DFT results

[r2SCAN on r2SCAN+rVV10 geometries] a free-standing (110) film of 6 cation layers cut from tetragonal (P42/nmc) HfO2, indexed on a 3.6 × 3.6 × 5.2 Å cell, with 2 H2O taken up on each face per 26 Å² cell (remark: the same calculation in r2SCAN+rVV10 missed its lab check; it may have no barrier to the lower form; only metastable): surface energy (mean of both faces, relative to the crystal and free H2O at 0 K) = -0.28 J/m²
[LDA on r2SCAN+rVV10 geometries] isolated slab with 6 metal-atom layers built from bulk non-polar Pbcn ZrO₂ in the (001) orientation, indexed with a = 5.0 Å, b = 5.6 Å, c = 5.2 Å, coverage of 1 H₂O per 28 Å² on each surface (remark: the same calculation in r2SCAN+rVV10 missed its lab check; the Pbcn crystal isn't quite a minimum; it may have no barrier to the lower form; only metastable): surface energy (mean of both faces, relative to the crystal and free H2O at 0 K) = 0.66 J/m²
[one-shot HSE06 on r2SCAN+rVV10 orbitals and geometries] a free-standing (010) film of 8 cation layers cut from polar orthorhombic (Pca21) Hf0.5Zr0.5O2, polar axis c, Hf and Zr in alternate planes, with 2 × (O replaced by 2 F) on each face per 27 Å² cell (remark: not checked against measurements): surface energy (mean of both faces, relative to the crystal and free HF and H2O at 0 K) = -1.06 J/m², energy relative to the bulk monoclinic (P21/c) phase and free HF and H2O at 0 K = -153.0 meV per cation, energy of the crystal that it was cut from relative to the bulk monoclinic (P21/c) phase = 66.1 meV per cation, energy change from the bare film (per O replaced by 2 F, taking up HF and giving off H2O, negative if favorable) = -2.396 eV, change in ionisation energy from the bare film (from the bulk band edge, mean of both faces) = 0.13 eV